First-principles data

[r2SCAN+rVV10] monoclinic CoTh₂Br₂ in C2/m: electrons per atom (filled shells, Co 3d) = 7.9, band centre from the Fermi level (filled shells, Co 3d) = -2.07 eV, electrons per atom (filled shells, Th 6d) = 2.7, band centre from the Fermi level (filled shells, Th 6d) = -2.50 eV, electrons per atom (filled shells, Th 5f) = 0.5, band centre from the Fermi level (filled shells, Th 5f) = -1.98 eV
[r2SCAN+rVV10] triclinic C₁₄H₁₉BF₂O₃ in P1̄: electrons per atom (filled shells, O 2p) = 4.5, band centre from the valence band top (filled shells, O 2p) = -5.02 eV, electrons per atom (filled shells, F 2p) = 5.5, band centre from the valence band top (filled shells, F 2p) = -4.46 eV
[r2SCAN] monoclinic YMn₈Fe₄ in Cm: electrons per atom (filled shells, Y 4d) = 2.4, band centre from the Fermi level (filled shells, Y 4d) = -2.42 eV, electrons per atom (filled shells, Mn 3d) = 5.6, band centre from the Fermi level (filled shells, Mn 3d) = -3.04 eV, electrons per atom (filled shells, Fe 3d) = 6.9, band centre from the Fermi level (filled shells, Fe 3d) = -2.30 eV
[r2SCAN+rVV10] rhombohedral La₈PTe₄S₃ in R3̄m: electrons per atom (filled shells, La 5d) = 2.1, electrons per atom (filled shells, La 4f) = 0.2, band centre from the Fermi level (filled shells, La 4f) = -2.30 eV, electrons per atom (filled shells, P 3p) = 3.7, band centre from the Fermi level (filled shells, P 3p) = -2.82 eV, electrons per atom (filled shells, Te 5s) = 1.6